Computed values

According to optB88-vdW, Cd2SnO4 (space group C2/m) has an effective mass of electrons of 0.20 m_0. Experiment gives Cd2SnO4 (phase not stated) an electron mass of 0.34 m_e (film, 298 K, degenerate n-type, sputtered, method of four coefficients).
According to TPSS, Mg6GeO8 (space group Fm-3m) has an effective mass of electrons of 0.35 m_0.
According to HSE06, RbLiPdF6 (space group P312) (remark: doubtful) has an effective mass of electrons of 6.22 m_0.
According to N12-SX, ordered K0.5Rb0.5Te0.5Se0.5 (space group P3m1) has an effective mass of electrons of 0.26 m_0.
According to rVV10, Zr2HfS4Se2 (space group P-3m1) has an effective mass of electrons of 0.58 m_0.
According to MVS, NaAg3HfS4 (space group P-43m) has an effective mass of electrons of 0.39 m_0.
At the r2SCAN level, MgCa2Te2S (space group Immm) (remark: doubtful) shows an effective mass of electrons of 0.44 m_0.
At the PBEsol level, Pb4MgSe3S2 (space group Immm) (remark: doubtful: the gap is so narrow that the bands may be inverted) shows an effective mass of electrons of 0.18 m_0.
At the WC level, RbCaIrH6 (space group F-43m) shows an effective mass of electrons of 0.68 m_0.
According to PBEsol, Ga4SrS7 (space group C2/c) has an effective mass of electrons of 0.29 m_0.
According to MS2, CdAuCsSe2 (space group Cmme) has an effective mass of electrons of 0.37 m_0.
At the LDA level, LaRbO2 (space group R-3m) shows an effective mass of electrons of 0.65 m_0.
At the r2SCAN+rVV10 level, TiSe2Br2 (space group C2/m) (remark: doubtful) shows an effective mass of electrons of 1.59 m_0.
According to r2SCAN, ordered In0.2Al0.8As0.2P0.2Sb0.6 (space group Cm) (remark: doubtful) has an effective mass of electrons of 0.33 m_0.
According to HSE12s, In4ZnP4S (space group R3m) has an effective mass of electrons of 0.11 m_0.
According to TASK, Sr2IBr3 (space group P-4m2) (remark: doubtful) has an effective mass of electrons of 0.67 m_0.
At the r2SCAN level, YLaO4 (space group Cm) shows an effective mass of electrons of 1.28 m_0.
According to PBEsol, AgLaTe2 (space group P2_12_12_1) has an effective mass of electrons of 0.56 m_0.
At the GAM level, ReZnO3 (space group R-3) shows an effective mass of electrons of 2.16 m_0.
At the r2SCAN level, Bi2CaO6 (space group P-31m) shows an effective mass of electrons of 0.37 m_0.
At the r2SCAN+rVV10 level, SnGeO3 (space group R3) shows an effective mass of electrons of 1.02 m_0.
According to PBEsol, ordered Mg0.2Cd0.2Zn0.6Se (space group R3m) has an effective mass of electrons of 0.10 m_0.
At the PBEsol level, ordered AgIn0.5Al0.5TeSe (space group P1) shows an effective mass of electrons of 0.06 m_0.
At the r2SCAN+D3(BJ)-ATM level, ZnGa2S2Te2 (space group C2) shows an effective mass of electrons of 0.25 m_0.